Calculations on triclinic BaCrP₂O₇ (011) (P-1) (top layer O, then O and Ba, from the bulk band edges) with r2SCAN+U yield an electron affinity χ of 1.66 eV.

With r2SCAN+rVV10, we obtain for orthorhombic RbBaPS₄ (101) (Pnma) (top layer Rb, then 2 S, from the bulk band edges) an electron affinity χ of 2.43 eV.

Calculations on the (0001) surface of YCo(CN)6 (P63/mmc) (ending in half a plane of Co over 3 C, from the bulk band edges) with r2SCAN meta-GGA yield an electron affinity χ of 2.77 eV.

With HSE06 hybrid DFT, we obtain for the (021) surface of C14H18O12S2Zn (P-1) (ending in O over 3 H, from the bulk band edges) an electron affinity χ of 3.22 eV.

With HSE06 hybrid DFT, we obtain for monoclinic MnFeSi₂O₆ (001) (C2/c) (top layer O, then O and O, from the bulk band edges) an electron affinity χ of 2.20 eV.

Calculations on the (110) surface of ZrPtSn (F-43m) (ending in ZrPtSn over ZrPtSn, from the bulk band edges) with HSE06 hybrid DFT yield an electron affinity χ of 3.36 eV.

With HSE06 hybrid DFT, we obtain for rhombohedral NiPdO₃ (01-12) (R-3) (top layer 2 O, then Ni, from the bulk band edges) an electron affinity χ of 4.41 eV.

With r2SCAN meta-GGA, we obtain for the (100) surface of SrCaTi2O6 (Pmc21) (ending in O over Ti, from the bulk band edges) an electron affinity χ of 4.00 eV.

With HSE06 hybrid DFT, we obtain for monoclinic Ca₂MgWO₆ (001) (P2₁/c) (top layer half a layer of Ca₂O₂, then 2 O, from the bulk band edges) an electron affinity χ of 0.80 eV.

Calculations on monoclinic Ag₃SnP₇ (001) (P2₁/m) (top layer 3 Ag, then 3 P, from the bulk band edges) with r2SCAN meta-GGA yield an electron affinity χ of 3.95 eV.

With r2SCAN meta-GGA, we obtain for the (100) surface of CaZnO2 (Pnma) (ending in O over CaZn, from the bulk band edges) an electron affinity χ of 4.42 eV.

With HSE06 hybrid DFT, we obtain for tetragonal Ba₂ZnF₆ (101) (I4/mmm) (top layer half a layer of F, then Ba, from the bulk band edges) an electron affinity χ of 1.04 eV.

Calculations on tetragonal Cs₃MnF₇ (100) (P4/mbm) (top layer Cs, then F, from the bulk band edges) with r2SCAN+U yield an electron affinity χ of 3.46 eV.

With r2SCAN+rVV10, we obtain for the (130) surface of BaDyCuTe3 (Cmcm) (ending in Cu over Ba, from the bulk band edges) (remark: 4f levels left out) an electron affinity χ of 3.31 eV.

With r2SCAN+rVV10, we obtain for monoclinic K₂Mg(CO₃)₂·4H₂O (10-1) (P2₁/c) (top layer H, then H, O₂H₂, O and KC, from the bulk band edges) an electron affinity χ of 0.17 eV.

With HSE06 hybrid DFT, we obtain for the (010) surface of BaSbO2Cl (Cmcm) (ending in half a plane of Cl over Ba, from the bulk band edges) an electron affinity χ of 2.37 eV.